First-principles data

Q: What does SCAN give for the (100) face of tetragonal NbNO (space group I41md) (thickness t = 7.8 Å)?
A: The EA is 4.83 eV.

Task: estimate the DFT (PBE) result for the (10-10) surface of Pb4S3Se (space group R-3m) (3.7 Å film).
Answer: calculated minimum direct band gap 1.011 eV

Task: estimate the revTPSS result for the (001) face of tetragonal GeO2 (thickness t = 5.8 Å).
Answer: valence band maximum below the vacuum level 8.17 eV

Q: What does DFT (PBEsol) give for a (001) film of Sr2VO4 (about 13 Å thick)?
A: The calculated electronic band gap is 0.00 eV.

Task: estimate the DFT (PBEsol) result for the (10-11) face of anti-CdI2-type Ag2O (thickness t = 12.1 Å).
Answer: N(EF) 0.698 states/eV per atom

Q: What does MACE-MPA-0+D3(BJ) (machine-learned potential) give for In4Se3S (space group Pm)?
A: The softest optical mode frequency at q = 0 (negative if unstable) is 45.86 cm⁻¹.

Task: estimate the PBE+D4 result for monoclinic H4MgZnO4 (space group C2/m).
Answer: volume 8.0 Å³ per atom

Q: What does DFT (PBE) give for monoclinic Ge2SnSiO8 (space group Pm) (remark: doubtful: it includes the strain energy of another functional's geometry)?
A: The formation energy per atom is -1.65 eV per atom.

Q: What does rev-vdW-DF2 give for Ti at the Zr position in tetragonal ZrMo2 (space group I41/amd) (1-in-8 doping, with -0.8% equibiaxial strain parallel to (001))?
A: The average DOS within approximately ±0.4 eV of the Fermi level is 0.637 states/eV per atom.

Task: estimate the HSE06@PBE result for the (001) face of α-cristobalite SiO2 (thickness t = 5.3 Å).
Answer: calculated electronic band gap 5.26 eV
When bulk SiO2 (phase not stated) is measured, the band gap is 9.0 eV (300 K).

Q: What does DFT (PBE) give for the (100) face of orthorhombic PtPdGeSi (space group Pmn21) (thickness t = 5.4 Å)?
A: The work function is 4.60 eV.

Q: What does WC give for a (100) film of InSb (around 14 Å in thickness)?
A: The calculated electronic band gap is 0.00 eV.

Task: estimate the DFT (r2SCAN) result for the (11-20) face of θ-TaN (thickness t = 4.4 Å).
Answer: work function 4.25 eV
Experiment gives TaN (phase not stated) a work function of 4.3 eV (film, approximate, gate metal).

Q: What does DFT (r2SCAN) give for P at the C position (site 3 of 3) in monoclinic Hf6C5 (space group C2/m) (on 1 of 15 sublattice sites)?
A: The lattice parameter a is 5.747 Å, the unit cell dimension b is 9.894 Å, the c is 5.716 Å, the doped-site bond distance d_avg, averaged over the 6 nearest neighbours is 2.451 Å and the change in average atomic volume is 2.440 %.

Task: estimate the DFT (PBEsol) result for tetragonal BaMg2Pb2 (space group P4/nmm).
Answer: formation energy per atom -0.43 eV per atom

Q: What does revPBE+D3 give for a sheet of In2TeSe (space group R3m) (3 layers)?
A: The hole effective mass mh* harmonically averaged over directions is 1.076 mₑ.

Q: What does PBE+D3(BJ) give for hexagonal MoSeTe (space group P63mc)?
A: The c13 is 15.68 GPa, the c33 is 71.95 GPa, the c44 is 26.88 GPa and the ν (Hill average) is 0.193.

Task: estimate the r²SCAN+rVV10 result for a sheet of 2H-PbI2 (space group P-3m1) (2L).
Answer: EA 3.72 eV

Q: What does DFT (PBE) give for the (10-10) surface of CrMnSe2 (space group P-3m1) (6.6 Å film) (remark: not the ground state)?
A: The average DOS within approximately ±0.2 eV of the Fermi level is 0.594 states/eV per atom, the spin polarization around the Fermi energy is -2.31 % and the maximum local spin moment is 3.979 μB.

Task: estimate the r²SCAN+D3(BJ) result for a sheet of monoclinic NbMoSe4 (space group Cm) (thickness 1 layer).
Answer: energy of cleavage 0.48 J m⁻²

Q: What does r²SCAN+rVV10 give for the (010) face of monoclinic Ga2Al2P3As (space group Cm) (thickness t = 9.8 Å)?
A: The EA is 4.44 eV.

Task: estimate the PET-OMAD-S (machine-learned potential) result for the (110) face of tetragonal WAs (space group I41md) (thickness t = 4.7 Å).
Answer: surface energy 1.22 J m⁻²

Q: What does r²SCAN+D3(BJ) give for P at the Se position in monoclinic SnSSe (space group P21/m) (on 1 of 8 sublattice sites)?
A: The M_tot per cell is 0.999 μB and the maximum local spin moment is 0.285 μB.

Task: estimate the PBEsol+D3(BJ) result for the (110) surface of zinc-blende GaN (space group F-43m) (8.0 Å film) (remark: doubtful: it includes the strain energy of another functional's geometry).
Answer: surface energy 2.51 J m⁻²